Calculated properties

Within r2SCAN+rVV10, CaPb2Sb2 [I4/mmm] (at 4 GPa) is found to have a density of states within about 0.2 eV of the Fermi level of 0.387 states/eV per atom.
Within DFT-LDA, CdGeN2 [P3m1] is found to have a density of states at the Fermi level of 0.125 states/eV per atom.
A sheet of InSe was studied in HSE, where its electron affinity equals 4.26 eV.
V4CN3 [P3m1] was studied in GGA-PBEsol, where its density of states within about 0.2 eV of the Fermi level equals 0.745 states/eV per atom.